Calculated properties

1. monoclinic PbCl4 (space group C2/c): MACE-MPA-0+D3(BJ) (machine-learned potential) minimum optical phonon frequency ω_min at the Γ point (imaginary modes negative) 27.57 cm⁻¹
2. A15 V3Si, uniaxial strain ε = -0.8% along [111]: DFT (PBEsol) minimum optical phonon frequency ω_min at the Γ point (imaginary modes negative) 107.1 cm⁻¹
3. orthorhombic Zr2Mo2C3Si (space group Imm2): PET-MAD-S 1.6 (machine-learned potential) minimum optical phonon frequency ω_min at the Γ point (imaginary modes negative) -130.8 cm⁻¹
4. hexagonal SiO2 (space group P6322), uniaxial [0001] strain of +2.4%, laterally clamped: HSE06 hybrid DFT minimum optical phonon frequency ω_min at the Γ point (imaginary modes negative) 44.21 cm⁻¹